First-principles data

formula & space group & case & theory & remark & result \\
\hline
OH-terminated amorphous HfO$_2$ (6.7 OH nm⁻²) & - & HfCl4 adsorbed on a full inhibitor layer of butylamine (bound by BuNH2 + OH* → C4H10N* + H2O; 4.2 per nm²), 1.19 nm² cell, gas at 10 Pa & transition-state theory on ωB97M-V//r2SCAN+rVV10 & not checked against measurements; it binds more strongly between the inhibitors; one patch of a glass that a learned potential made; rates may be too high at low temperature; with estimated vibrations & log10 of the equilibrium fractional coverage by the intact molecule at 250 °C, ignoring reactions -6.0 \\
β-Ga$_2$O$_3$ & C2/m, No. 12 & complex of Ga-site Si and an O self-interstitial, charge 0, spin 1/2, on the Ga site with 4 O at a mean 1.84 Å, about C1 symmetry, nucleus: O with 1 Si at 1.70 Å, part of the defect and with the most spin & PBEsol on HSE06 geometries & this charge is never the stable one & isotropic ¹⁷O hyperfine constant A$_{iso}$ -24.8 MHz; anisotropic ¹⁷O hyperfine coupling constant b (A∥ = a + 2b) -96.1 MHz; ¹⁷O quadrupolar coupling constant C$_Q$ -7.02 MHz; atomic spin population (Voronoi partitioning) 0.571 electrons \\
zinc-blende GaP & F-43m & vacancy of Ga next to interstitial H, in its lowest form at each charge & DD-r2SCAN & not checked against measurements & (-/2-) CTL above the VBM 0.84 eV; ∂(ε(-1/-2) − E$_{VBM}$)/∂P -12 meV/GPa; linear pressure coefficient of E$_{CBM}$ − ε(-1/-2) -5 meV/GPa \\
gas-phase ion-pair formation e⁻ + PH2(OtBu) → PH(OtBu)⁺ + H⁻ + e⁻ & - & - & PBE0-D3(BJ)//ωB97X-D3(BJ) & not checked against measurements & thermochemical threshold E$_{th}$(0 K) 10.00 eV \\
amorphous InGaZnO$_4$ with a low mass density of 5.53 g cm⁻³ & - & O atom (neighbours Ga at 1.87 Å (which has 4 O), Ga at 2.04 Å (4 O), In at 2.16 Å (4 O); 1.81 Å from the defect) at an O vacancy (charge +2; the missing O was bonded to 3 In and 1 Ga; nearest metals Ga at 2.1 Å, In at 2.3 Å, In at 2.6 Å, In at 2.6 Å and Ga at 3.3 Å) & r2SCAN meta-GGA & such values missed their lab check; a learned potential made the glass; includes a lasting rearrangement of the glass & ¹⁷O quadrupole coupling C_Q (eQV_zz/h) 6.31 MHz; η (EFG) 0.42 \\
a-InGaZnO (In:Ga:Zn = 1:1:4) & - & In atom (bonded to 5 O at 2.12 to 2.20 Å), defect-free, quenched sample 1 & HSE06 on r2SCAN geometries & such values missed their lab check, which had only other elements; a learned potential made the glass & nuclear quadrupole interaction constant C_Q(¹¹⁵In) 222 MHz \\
Ti-doped polar orthorhombic HfO$_2$ (Pca2₁) with Ti on 6.25% of cation sites & - & (111) film at +1% biaxial strain, one quasi-random Hf30Ti2O64 cell, uniform polarization reversal with the polar and spacer layers swapping roles & DFT (PBEsol) & not checked against measurements & switching barrier E$_b$ 59.1 meV per formula unit; energy difference between the reversed and initial states at fixed dopant positions 0.0 meV per formula unit; spontaneous polarization P$_s$ (half the switched charge along c) 51.0 μC cm⁻² \\
gas-phase dissociation SiF(NMe2)2 → Si(NMe2)2 + F & - & - & r2SCAN-D4//ωB97X-D3(BJ) & not checked against measurements & BDE(0 K) 4.89 eV \\
sapphire (Al$_2$O$_3$) & - & complex of Al-site Ge and the O vacancy, charge 0, spin 1/2, about C1 symmetry & PBEsol on HSE06 geometries & - & total net spin on aluminum atoms 0.34 electrons; total net spin on germanium atoms 0.26 electrons; total net spin on oxygen atoms 0.41 electrons \\
elementary step CH$_3$CH(CH$_2$)NCHCNC(CH$_2$)CH$_2$* + * → CH$_3$CH(CH)NCHCNC(CH$_2$)CH$_2$* + H* on Ni(111) & - & - & optB88-vdW//rev-vdW-DF2 & the same calculation in rev-vdW-DF2 missed its lab check & reaction barrier measured from the adsorbed reactant 0.50 eV \\
pristine Ru(0001) & - & reaction Ru(EtCp)2 → C14H17Ru* + H* (by C-H scission; Ru(EtCp)2 = bis(ethylcyclopentadienyl)ruthenium) at a full inhibitor layer of butylphosphonic acid (bound by BuPO3H2 → PC4H10O3* + ½ H2; 5.7 per nm²), 1.57 nm² cell, gas at 10 Pa & transition-state theory on optB88-vdW//r2SCAN+rVV10 & not checked against measurements; a structure isn't fully relaxed; a surface atom is drawn up, over an unknown barrier; from a constrained structure, not a true saddle; the final products' energy is unknown; the reference layer relaxed to a lower form; with estimated vibrations & log10 of net reaction events per site per second at 150 °C, disregarding competing reactions -85.5; log10 of net reaction events per site per second at 250 °C, disregarding competing reactions -69.5; log10 of net reaction events per site per second at 350 °C, disregarding competing reactions -58.6 \\
gas-phase reaction Mo(MeCp)(CO)2(NO) + C6H5OH → Mo(OC6H5)(CO)2(NO) + MeCpH & - & second reactant: a molecular model of a phenolic hydroxyl; surface modeled: an oxidised carbon mask, or a resist; MeCpH: 1-methylcyclopentadiene & ωB97M-V//ωB97X-D3(BJ) & not checked against measurements; the new group bends back onto the metal, which a surface may not allow & 298 K reaction enthalpy 145.0 kJ/mol; ΔG of reaction at 100 °C and 1 bar 141.6 kJ/mol; ΔG of reaction at 200 °C and 1 bar 141.2 kJ/mol; ΔG of reaction at 300 °C and 1 bar 140.8 kJ/mol; ΔG of reaction at 400 °C and 1 bar 140.6 kJ/mol \\
MoO$_2$(NH$_3$)Cl$_2$ adsorbed on the Mo/N-terminated (001) surface of β-Mo$_2$N & - & - & rev-vdW-DF2 & - & shortest bond from adsorbate Mo to surface Mo 2.71 Å; d$_{min}$(Cl–Mo), adsorbate Cl to surface Mo 2.47 Å; d$_{min}$(O–Mo), adsorbate O to surface Mo 1.97 Å; Mo–Cl bond distance in the adsorbate 2.54 Å; Mo–N bond distance in the adsorbate 2.29 Å; N–H bond distance in the adsorbate 1.02 Å \\
the reaction PH3* → PH2* + H* on Al/Co-terminated CoAl(110) & - & - & r2SCAN+rVV10//rev-vdW-DF2 & the same calculation in rev-vdW-DF2 missed its lab check; the saddle is mainly another motion than the bond's breaking; the slab's lower magnetic state isn't used & reaction barrier measured from the adsorbed reactant 0.05 eV; apparent activation barrier, referenced to the gas-phase reactant -1.88 eV \\
cleavage of the Si–O bond by H$_2$O$_2$ (O–O bond retained) in water for the Si(OSiH$_3$)$_2$F-OSiH$_3$ cluster model of SiO$_2$ & - & 3 further explicit waters, etchant at 1 mol/L, associative path & PBE0-D3(BJ)/SMD//B3LYP-D4 & this method missed its lab check & ΔG‡(25 °C, largest rise from reactants or any earlier minimum) 85.3 kJ/mol; log₁₀(k$_{TST}$/s⁻¹) per bond (25 °C, [etchant] = 1 M) -2.1 \\
bare W(110) surface & - & C atom (in C8H22MoN4; bonded to 2 H and N, and to W of the surface) of reacted Mo(NMe2)4 (split into C8H22MoN4 (on W) and 2 × H (on W)), coverage 0.88 per nm² & r2SCAN ΔSCF on r2SCAN+rVV10 geometries & not checked against measurements; other products may be lower & core-level C 1s binding-energy shift (relative to C bonded to 3 H and N in gaseous Mo(NMe2)4, after adding the adsorbate-free surface's work function) -1.94 eV; initial-state part of the C 1s shift (relative to C bonded to 3 H and N in gaseous Mo(NMe2)4, after adding the adsorbate-free surface's work function) 0.95 eV; final-state (screening) part of the C 1s shift (relative to C bonded to 3 H and N in gaseous Mo(NMe2)4, after adding the adsorbate-free surface's work function) -2.89 eV \\